Calculated properties

Crystal & Symmetry & Case & Theory & Mean atomic volume [Å^3/atom] \\
\hline
monoclinic SnCl3 & C2/m, no. 12 & - & HSE06+D3 & 37.6 \\
cubic AgCu7 & Fm-3m, no. 225 & - & DFT (PBEsol) & 12.1 \\
tetragonal GaZn2Ca3 & P4/mmm, no. 123 & biaxial ε∥ = -1%, (100) plane & HISS & 25.1 \\
Au2CdSiS4 & I-42m & - & DFT-LDA & 21.0 \\
tetragonal SnS3 & P4/mmm, no. 123 & - & r2SCAN meta-GGA & 20.6 \\
rhombohedral CaPS3 & R-3, no. 148 & - & PET-OMAD-S+D3(BJ) (machine-learned potential) & 21.4 \\
trigonal Ca2SrAs2 & P-3m1, no. 164 & biaxial ε∥ = +2.4%, (0001) plane & mBEEF & 32.0 \\
trigonal ordered Mg0.5Cd0.5S0.5Se0.5 & P3m1, no. 156 & at 6 GPa & WC & 23.2 \\
tetragonal SnSi6C & P-42m, no. 111 & - & SCAN+rVV10 & 18.5 \\
Mg3CdO4 & P3m1 & - & r2SCAN meta-GGA & 12.9 \\
Cd2BeZnS3Se & Pm & - & PET-OMAD-S (machine-learned potential) & 21.1 \\
MgCu5 & P6/mmm & - & WC & 13.6 \\